Simulation summary

Q: What does r2SCAN meta-GGA give for an In atom (with a share of the trapped electrons; neighbours O at 2.15, 2.15 and 2.22 Å; nearest metal Zn at 2.67 Å; 3.53 Å from the defect) at interstitial H (charge -1; as a hydroxyl; nearest metals Zn at 2.4 Å, In at 2.5 Å, Zn at 2.5 Å, Zn at 2.9 Å and Ga at 3.1 Å) in amorphous InGaZnO4 of low density (4.75 g/cm³) (remark: such values missed their lab check, which had only other elements; a learned potential made the glass; metals trap two of the electrons, and in HSE06 such forms are almost never as stable as charge +1)?
A: The indium-115 quadrupolar coupling C_Q is -294 MHz and the EFG asymmetry parameter η is 0.56.